When Ru(Hf) in monoclinic hafnium(IV) oxide in P21/c, monoclinic (charge -3, spin 1/2, about C1 symmetry, nucleus: O with 3 Hf at 2.04 to 2.13 Å, 3.14 Å from the atom with the most spin) is calculated with DFT-HSE06 (remark: this charge is never the stable one; the sign means little, as η is near 1), the electric quadrupole interaction constant eQV_zz/h of O-17 is 0.72 MHz and the EFG asymmetry parameter η is 0.99.
We ran r²SCAN on HSE06 geometries on the (C(O)–H(i)) defect complex in quartz (silicon(IV) oxide) in P3221, trigonal (charge 0, spin 1/2, about C1 symmetry, nucleus: O with 2 Si at 1.61 to 1.62 Å, 2.8 Å from the atom with the most spin) and found that its electric quadrupole interaction constant eQV_zz/h of O-17 is -4.81 MHz and its Voronoi atomic spin population ρ is 0.018 electrons.
We ran r²SCAN on HSE06 geometries on Fe(In) in bixbyite diindium trioxide in Ia-3, cubic (charge 0, spin 5/2, on the In site with 6 O at a mean 2.19 Å, about C2 symmetry, nucleus: O with 1 Fe at 2.02 Å and 3 In at 2.21 to 2.24 Å, 2.02 Å from the atom with the most spin, mean of 2 alike) and found that its electric quadrupole interaction constant eQV_zz/h of O-17 is 1.63 MHz and its Voronoi atomic spin population ρ is 0.134 electrons.
We ran r²SCAN on HSE06 geometries on C on Al's site next to a vacancy of O in α-Al2O3 in R-3c (charge 0, spin 1/2, about C1 symmetry, nucleus: O with 1 C at 1.47 Å and 3 Al at 1.90 to 2.21 Å, 1.47 Å from the atom with the most spin) (remark: this charge is never the stable one) and found that its electric quadrupole interaction constant eQV_zz/h of O-17 is -7.56 MHz and its Voronoi atomic spin population ρ is 0.048 electrons.
When the (Al(Ga)–N(O)) defect complex in indium gallium zinc oxide in P2/m, monoclinic (Ga and Zn ordered in rows, charge +2, spin 1/2, on the O site with 2 Ga and 2 Zn at a mean 1.99 Å, about Cs symmetry, nucleus: O with 1 N at 1.37 Å, 1 Al at 2.04 Å and 1 In at 2.23 Å, 1.37 Å from the atom with the most spin) is calculated with r²SCAN on HSE06 geometries, the electric quadrupole interaction constant eQV_zz/h of O-17 is -10.9 MHz and the Voronoi atomic spin population ρ is 0.321 electrons.
When the (V(N)–V(Si)) defect complex in disilicon dinitride oxide in Cmc21, orthorhombic (charge 0, spin 1/2, about C1 symmetry, nucleus: O with 2 Si at 1.63 Å, 2.62 Å from the atom with the most spin) is calculated with r²SCAN on HSE06 geometries, the electric quadrupole interaction constant eQV_zz/h of O-17 is -4.94 MHz and the Voronoi atomic spin population ρ is 0.048 electrons.
When As(Zr) in monoclinic zirconium(IV) oxide in P21/c, monoclinic (charge -2, spin 1/2, about C1 symmetry, nucleus: O with 3 Zr at 2.06 to 2.16 Å, 2.97 Å from the atom with the most spin) is calculated with r²SCAN on HSE06 geometries (remark: this charge is never the stable one), the electric quadrupole interaction constant eQV_zz/h of O-17 is 0.76 MHz and the Voronoi atomic spin population ρ is 0.019 electrons.